First-principles data

Task: estimate the r²SCAN result for the (111) facet of half-Heusler IrNbGe (remark: may be polar).
Answer: E$_{surf}$ 2.13 J m-2

Task: estimate the r²SCAN result for the (211) surface of LaPd2Ge in Pnma (remark: perhaps lowered by a distortion).
Answer: E$_{surf}$ 1.04 J m-2

Q: What does r²SCAN give for the (111) facet of NiCo$_{2}$W$_{2}$TaB$_{3}$ in Pnma, No. 62 (treated as non-magnetic)?
A: The E$_{surf}$ is 3.80 J m-2.

Q: What does r²SCAN give for the (100) facet of NiMg$_{2}$Li in Fm$\bar{3}$m, No. 225 (treated as non-magnetic)?
A: The E$_{surf}$ is 1.00 J m-2.

Q: What does r2SCAN+rVV10 give for the (331) facet of ordered Ga$_{0.25}$Al$_{0.75}$Sb in P$\bar{4}$3m, No. 215 (remark: may be polar)?
A: The E$_{surf}$ is 0.90 J m-2.

Q: What does r²SCAN give for the (111) facet of Ru$_{7}$Sc$_{4}$As$_{6}$ in Im$\bar{3}$m, No. 229?
A: The E$_{surf}$ is 1.61 J m-2.

Task: estimate the r²SCAN result for the (20-21) surface of Zr2CN in P63/mmc.
Answer: E$_{surf}$ 2.04 J m-2

Q: What does r²SCAN give for the (10$\bar{1}$4) facet of Sn$_{4}$CuPt$_{2}$ in R$\bar{3}$m, No. 166?
A: The E$_{surf}$ is 0.81 J m-2.

Task: estimate the r²SCAN result for the (001) facet of NiCu$_{2}$SiS$_{4}$ in Fmm2, No. 42.
Answer: E$_{surf}$ 0.56 J m-2

Task: estimate the r²SCAN result for the (110) facet of Cd$_{4}$Ag$_{15}$O$_{20}$ in P4/m, No. 83 (remark: perhaps lowered by a distortion).
Answer: E$_{surf}$ 0.52 J m-2

Q: What does r2SCAN+rVV10 give for the (310) surface of In5Bi3O in I4/mcm?
A: The E$_{surf}$ is 0.49 J m-2.

Q: What does r²SCAN give for the (2-1-13) surface of akimotoite (MgSiO3) in R-3?
A: The E$_{surf}$ is 1.26 J m-2.

Task: estimate the r²SCAN result for the (112) facet of Al$_{2}$Fe$_{3}$Si$_{3}$ in P$\bar{4}$n2, No. 118 (remark: perhaps lowered by a distortion).
Answer: E$_{surf}$ 1.89 J m-2

Q: What does r²SCAN give for the (031) facet of ZnCuMg in Imma, No. 74?
A: The E$_{surf}$ is 1.45 J m-2.

Task: estimate the r²SCAN result for the (10$\bar{1}$1) facet of HP-Bi$_{2}$O$_{3}$.
Answer: E$_{surf}$ 0.42 J m-2

Task: estimate the r2SCAN+rVV10 result for the (11$\bar{2}$2) facet of Cu$_{3}$P in P6$_{3}$/mmc, No. 194.
Answer: E$_{surf}$ 0.81 J m-2

Task: estimate the r²SCAN result for the (11$\bar{2}$1) facet of ZrGe$_{2}$ in P6$_{2}$22, No. 180.
Answer: E$_{surf}$ 1.26 J m-2

Q: What does r2SCAN+rVV10 give for the (201) facet of ordered RbCdBr$_{0.5}$Cl$_{2.5}$ in Pmc2$_{1}$, No. 26?
A: The E$_{surf}$ is 0.34 J m-2.

Q: What does r²SCAN give for the (021) facet of Sn$_{7}$HfAlGa$_{15}$O$_{40}$ in P1, No. 1?
A: The E$_{surf}$ is 1.08 J m-2.

Task: estimate the r2SCAN+rVV10 result for the (101) facet of SnKCl$_{3}$ in Pna2$_{1}$, No. 33.
Answer: E$_{surf}$ 0.22 J m-2

Task: estimate the r²SCAN result for the (010) surface of Li2MgCdTe2Br2 in Pmc21.
Answer: E$_{surf}$ 0.17 J m-2

Task: estimate the r2SCAN+rVV10 result for the (021) facet of Ag$_{15}$CuPt$_{8}$ in Cm, No. 8.
Answer: E$_{surf}$ 1.54 J m-2

Task: estimate the r²SCAN result for the (0001) facet of Zr$_{7}$Sc$_{2}$N$_{10}$ in P6$_{3}$/mmc, No. 194.
Answer: E$_{surf}$ 0.35 J m-2

Q: What does r²SCAN give for the (411) surface of Mg17Si12 in I-43m (remark: perhaps lowered by a distortion)?
A: The E$_{surf}$ is 0.46 J m-2.

Task: estimate the GGA-PBEsol result for the (110) facet of Au$_{4}$Ca$_{2}$K in I4/mmm, No. 139.
Answer: E$_{surf}$ 0.51 J m-2

Q: What does r²SCAN give for the (101) surface of MnFeSi in Pnma?
A: The E$_{surf}$ is 2.04 J m-2.

Q: What does r2SCAN+rVV10 give for the (0001) facet of Hf$_{2}$TeI$_{2}$ in R3m, No. 160?
A: The E$_{surf}$ is 0.15 J m-2.

Q: What does r2SCAN+D4 give for the (001) facet of BiLi$_{2}$AsS$_{4}$ in P2$_{1}$, No. 4?
A: The E$_{surf}$ is 0.43 J m-2.

Q: What does r²SCAN give for the (131) facet of Ta$_{2}$MgC$_{3}$ in C2/m, No. 12?
A: The E$_{surf}$ is 1.44 J m-2.

Task: estimate the r²SCAN result for the (103) facet of CoTi$_{2}$ in I4/mmm, No. 139.
Answer: E$_{surf}$ 2.10 J m-2

Q: What does r²SCAN give for the (210) surface of Pd2AlO6 in P42/mnm?
A: The E$_{surf}$ is 1.53 J m-2.

Q: What does r²SCAN give for the (0001) facet of ordered Mg$_{0.625}$Hg$_{0.375}$ in P6$_{3}$/mcm, No. 193?
A: The E$_{surf}$ is 0.67 J m-2.